1. tetragonal Ca₄Pd₅Y [P4/mmm]: r2SCAN abs. cross section per particle volume (small sphere in water, 400–700 nm) 38 μm²/μm³, abs. cross section per particle volume (small sphere in water, 700–1350 nm) 4.0 μm²/μm³